Within r²SCAN+rVV10, monoclinic HfZrNb4C2N4 [C2/m] (remark: doubtful: it includes the strain energy of another functional's geometry) is found to have an energy of mixing from ZrNb2CN2 and HfNb2CN2 in the Immm structure of -0.189 meV/atom.